r2SCAN predicts that the point defect P_Ge (site 4 of 4) in triclinic Si5CGe4 [P1, #1] (1 in 12) (remark: doubtful: the cells may differ in a second way, such as a distortion that only some of them made, so their differences needn't come from the stated change) has an electronic DOS in a window of about ±0.4 eV centered on the Fermi energy of 0.097 states/eV per atom.